First-principles data

| Formula | Case | Theory | Remark | Energy relative to the main interface site (in place of Si, in the interior of Si) [eV] | Energy relative to the main interface site (in place of Si, in the sixth atomic layer of Si) [eV] | Energy relative to the main interface site (in place of Si, in the third atomic layer of Si) [eV] | Energy relative to the main interface site (in place of Si, in the second atomic layer of Si) [eV] | Energy relative to the main interface site (in place of Si, in the first atomic layer of Si) [eV] | Energy relative to the main interface site (in place of Al, in the interior of Al) [eV] |
|---|---|---|---|---|---|---|---|---|---|
| As substituting for Si at the Al(001)/Si(001) interface | 1.69×10¹⁴/cm² | DFT-r2SCAN | the contact is strongly strained; a lone dopant may differ; an idealized interface; this method failed its lab check | 1.39 | 1.18 | 0.83 | 0.77 | 0.00 | 1.49 |